TASK gives a MgS(001) slab (No. 136) (10.2 Å slab) an ionization potential of 6.4 eV.

r2SCAN predicts that the (010) surface of InGaSb2 (Pmc21) (7.7 Å film) has an ionization potential of 4.7 eV.

HSEsol predicts that a ZnAs$_2$(001) slab (No. 96) (19.3 Å slab) has an ionization potential of 5.1 eV.

TASK predicts that a 2D form of Sc$_2$Se$_3$ (No. 166) (3 monolayers) has an ionization potential of 6.8 eV.

HSE06 predicts that the (100) surface of K3F2Br (Immm) (12.8 Å film) has an ionization potential of 5.8 eV.

r2SCAN+D3(BJ)-ATM predicts that an In$_6$P$_5$As(100) slab (No. 5) (18.8 Å slab) has an ionization potential of 5.3 eV.

HSE06 predicts that a MnCuCs$_2$Cl$_6$(100) slab (No. 139) (7.2 Å slab) has an ionization potential of 6.2 eV.

r2SCAN gives a HgAg$_2$GeS$_2$Te$_2$(110) slab (No. 42) (12.0 Å slab) an ionization potential of 5.7 eV.

PBEsol predicts that a Li$_3$SbNi$_2$O$_6$(010) slab (No. 12) (13.4 Å slab) has an ionization potential of 4.7 eV.

TASK predicts that a 2D form of PtS$_2$ (No. 186) (4 monolayers) (remark: doubtful) has an ionization potential of 6.2 eV.

rMS-RPBEl gives a SnHg$_2$Rb$_2$I$_4$(101) slab (No. 139) (12.5 Å slab) an ionization potential of 4.4 eV.

r2SCAN gives the (010) surface of Sc2S3 (C2/c) (16.3 Å film) an ionization potential of 5.9 eV.

vdW-DF-C09 predicts that a Cs$_2$Po$_5$(001) slab (No. 12) (15.9 Å slab) has an ionization potential of 3.0 eV.

r2SCAN predicts that a LuNaSe$_2$(11-20) slab (No. 166) (4.0 Å slab) has an ionization potential of 5.9 eV.

PBEsol predicts that an Al$_3$InPAs$_3$(11-20) slab (No. 160) (4.1 Å slab) has an ionization potential of 5.6 eV.

mTASK gives a sheet of Bi2O2BrI (P4mm) (2 layers) (remark: doubtful) an ionization potential of 6.9 eV.

HSE06 gives the (11-20) surface of MgPbSnS3 (P3m1) (4.0 Å film) an ionization potential of 5.5 eV.

rev-vdW-DF2 predicts that a Ga$_3$In$_2$PSb$_4$(11-20) slab (No. 160) (8.7 Å slab) has an ionization potential of 4.7 eV.

PBEsol gives a (001) slab of ScSe$_2$ (slab thickness of about 10 Å) an ionization potential of 5.2 eV.

r2SCAN+rVV10 gives a 2D form of CrTe$_2$I (No. 12) (1 monolayer) an ionization potential of 5.5 eV.

r2SCAN predicts that an Ag$_3$AsSe$_4$(100) slab (No. 31) (8.0 Å slab) has an ionization potential of 5.1 eV.

HSE06 predicts that a (110) slab of AgBSe$_2$ (about 8 Å thick, orientation given in the ordered crystal's axes, with sulfur in place of the outermost selenium) has an ionization potential of 6.1 eV.

PBEsol gives neutral tin on the zinc site in a sheet of ZnSnSeTe (periodic cell with 36 atoms) (remark: doubtful) an ionization potential of 5.5 eV.

HSE06 gives the (110) surface of K2OsBr6 (C2/m) (11.7 Å film) an ionization potential of 6.2 eV.